Computed values

crystal	symmetry	method	result
hexagonal Al3AgLa3Si2	P-62m	r2SCAN	states at the Fermi level 0.47 per eV per atom
tetragonal Y2Ba3O5Cl2	I4/mmm	r2SCAN	gap slope with pressure -15.3 meV/GPa; theoretical gap slope with log volume 1.06 eV; theoretical least direct gap slope with log volume 1.02 eV; hydrostatic bulk modulus 69.4 GPa
Ag2BeSnTe4	I-42m	r2SCAN+rVV10	states at the Fermi level 0.056 per eV per atom
monoclinic CoMn5	C2/m	r2SCAN	elastic constant (C46) 0.0 GPa
Zr5AlPb2	I4/mcm	r2SCAN	nearest neighbours (Al–Al) 2.79 Å; nearest neighbours (Zr–Zr) 2.79 Å; nearest neighbours (Zr–Al) 2.91 Å; nearest neighbours (Zr–Pb) 2.98 Å
trigonal NiBiSe	P3m1	r2SCAN+rVV10	absorption of a small sphere in water (400 to 700 nm) 15 μm²/μm³; absorption of a small sphere in water (700 to 1350 nm) 5.4 μm²/μm³
orthorhombic Mo14NbSc	Cmmm	r2SCAN	nearest neighbours (Mo–Mo) 2.68 Å; nearest neighbours (Nb–Mo) 2.75 Å; nearest neighbours (Sc–Mo) 2.75 Å
tetragonal InBa5I4	I4/m	r2SCAN+rVV10	mean Bader charge (Ba) 1.21 e; mean Bader charge (In) -2.18 e; mean Bader charge (I) -0.97 e
Mg2NbNi3Sb3	Cc	r2SCAN	volume 18 Å³/atom
La2PdSn3	Pmm2	r2SCAN	permittivity at 633 nm (ε1) 0.07; permittivity at 633 nm (ε2) 20
orthorhombic lithium aluminum disulfide	Pna21	r2SCAN	electrons per atom (filled shells, Al 3p) 1.6; electrons per atom (filled shells, S 3p) 5.0; band centre from the valence band top (filled shells, S 3p) -1.52 eV
rock salt terbium mononitride	-	r2SCAN	elastic constant (C11) 351 GPa; elastic constant (C12) 81.3 GPa; elastic constant (C44) 126 GPa
tetragonal CoMnTaTi	P4mm	r2SCAN	shear modulus 93.3 GPa; Young's modulus 243 GPa; Poisson ratio 0.30; density 10.4 g/cm³; hydrostatic bulk modulus 204 GPa; universal anisotropy index 0.17
cubic rubidium hexafluorogermanate	Fm-3m	r2SCAN	bulk modulus 21 GPa
tetragonal Zn11Pr	I41/amd	r2SCAN	electrons per atom (filled shells, Pr 5d) 3.3; band centre from the Fermi level (filled shells, Pr 5d) -2.44 eV; electrons per atom (filled shells, Zn 3d) 10; band centre from the Fermi level (filled shells, Zn 3d) -8.01 eV
tetragonal Ga16Co3Sm4	P4/mmm	r2SCAN	interband ε2 (3 eV) 24; interband ε2 (5 eV) 8.5